First-principles data

crystal  space group  case  theory  result
Sn3Si5  P1  -  PBEsol  density of states within about 0.4 eV of the Fermi level 0.178 states/eV per atom
ZrCuSi2  P4/nmm  neutral Zr interstitial, 32-atom cell  PBEsol  density of states within about 0.4 eV of the Fermi level 0.282 states/eV per atom
Pd4GeSi3  Pm  Sb substituting for Si (site 2 of 3), under -3% of biaxial strain in the (010) plane (on the ordered crystal's own axes), 16.7% Sb  LAK  density of states within about 0.4 eV of the Fermi level 0.282 states/eV per atom
WIrO5  Amm2  -  LDA  density of states within about 0.4 eV of the Fermi level 0.300 states/eV per atom
Nb3CN2  P-6m2  neutral N on the C site, 24 atoms per supercell  PBEsol  density of states within about 0.4 eV of the Fermi level 0.359 states/eV per atom
hcp Y  P63/mmc  neutral H interstitial, 36-atom cell  LDA  density of states within about 0.4 eV of the Fermi level 1.634 states/eV per atom
Ru2Al3  I4/mmm  neutral Al vacancy (next to 9 Al and 5 Ru), 25-atom cell  r²SCAN  density of states within about 0.4 eV of the Fermi level 0.419 states/eV per atom
YSe  Immm  -  PBEsol  density of states within about 0.4 eV of the Fermi level 0.477 states/eV per atom; Drude plasma energy (mean over directions) 6.536 eV; resistivity times mean free path, ρλ (mean over directions) 10.32 10⁻¹⁶ Ω m²
CrWN2  Pmm2  Ta substituting for W, 25% Ta  revPBE  density of states within about 0.4 eV of the Fermi level 0.591 states/eV per atom
CuSr2O2I2  -  La at the Sr position in a sheet, 12.5% La-doped  PBEsol  density of states within about 0.4 eV of the Fermi level 0.102 states/eV per atom
Be3Ti  C2/m  -  PBEsol  density of states within about 0.4 eV of the Fermi level 0.531 states/eV per atom; spin polarisation near the Fermi level -7.53 %; largest spin moment on one atom 0.590 μB
TiZrSi4  F222  Hf at the Zr position, 25% Hf-doped  optB88-vdW  density of states within about 0.4 eV of the Fermi level 0.354 states/eV per atom
Mo2CB  R-3m  neutral B interstitial, 28 atoms per supercell  LDA  density of states within about 0.4 eV of the Fermi level 0.488 states/eV per atom
Ga4Sb3P  P-43m  -  PBE  density of states within about 0.4 eV of the Fermi level 0.042 states/eV per atom; energy of mixing from GaP and GaSb in the F-43m structure 45.70 meV/atom
InGaPSb  P3m1  As substituting for P, under +2% of biaxial strain in the (0001) plane (on the ordered crystal's own axes), 1 in 9  PBE  density of states within about 0.4 eV of the Fermi level 0.162 states/eV per atom
Zr3HfN4  P-3m1  -  SCAN  density of states within about 0.4 eV of the Fermi level 0.248 states/eV per atom
TlCu2Se2  I4/mmm  -  LAK  density of states within about 0.4 eV of the Fermi level 0.489 states/eV per atom
Co2NiS4  I41/amd  -  MS2  density of states within about 0.4 eV of the Fermi level 0.531 states/eV per atom
SbVSe4  P-6m2  Cl at the Se position (next to 3 Sb), 6.25% Cl-doped  LDA  density of states within about 0.4 eV of the Fermi level 0.584 states/eV per atom; spin polarisation near the Fermi level -13.44 %; net spin moment of the cell 3.372 μB; largest spin moment on one atom 0.806 μB
ZrTi2SSe5  P3m1  Bi at the Se position (site 3 of 5), 5% Bi-doped  LDA  density of states within about 0.4 eV of the Fermi level 0.360 states/eV per atom
Pb2Ge2Se2STe3  Cm  -  optB88-vdW  density of states within about 0.4 eV of the Fermi level 0.482 states/eV per atom
GaInPt  F-43m  Pb at the Ga position, 1/8 substitution  PBEsol  density of states within about 0.4 eV of the Fermi level 0.445 states/eV per atom
Nb4LiNaO10  C2/m  -  PBEsol  density of states within about 0.4 eV of the Fermi level 0.191 states/eV per atom
PtPdCo2SiGe3  Pm  -  PBE  density of states within about 0.4 eV of the Fermi level 0.358 states/eV per atom; energy of mixing from PtPdCo2Si4 and PtPdCo2Ge4 in the Pm structure 8.092 meV/atom